At the ωB97M-V/SMD//B3LYP-D4 level, the third transition state for cleavage of the In–O bond in the In2O3 cluster model InCl2(H2O)-OIn(OH)2(H2O) by HF2⁻ in aqueous solution (3 further explicit waters, etchant at 1 mol/L, a path on which the metal first binds the new group; at this point: 2 H transfers) shows a Wiberg index of the scissile In–O bond to the leaving group of 0.26, an IAO net charge q(In) of the central atom of 1.36 e and an IAO partial charge of the leaving oxygen atom of -0.78 e.
According to ωB97M-V/SMD//B3LYP-D4, the third transition state in the aqueous cleavage of the In-O bond of In(OH)2(H2O)-OSi(OH)3 (a cluster model of a silicate of In) by HF2⁻ (3 further explicit waters, etchant at 1 mol/L, a path on which the metal first binds the new group; at this point: 2 H transfers) has a Wiberg index of the scissile In–O bond to the leaving group of 0.31, an IAO net charge q(In) of the central atom of 1.58 e and an IAO partial charge of the leaving oxygen atom of -0.98 e.
At the ωB97M-V/SMD//B3LYP-D4 level, the second intermediate in the aqueous cleavage of the In-O bond of In(OH)2(H2O)-OIn(OH)2(H2O) (a cluster model of In2O3) by oxalic acid (3 further explicit waters, etchant at 1 mol/L, a path on which the metal first binds the new group; at this point: with the bond whole and a new group other than water on the metal) shows a Wiberg index of the scissile In–O bond to the leaving group of 0.39.